With r²SCAN+rVV10, we obtain for the (010) facet of Mo3Al [#71] (film thickness 6.6 Å) a work function of 4.9 eV.
Calculations on a (11-20)-oriented slab of Bi (thickness of about 9 Å, with substitution of the outermost Bi by As) with PBE+SOC yield a work function of 4.6 eV.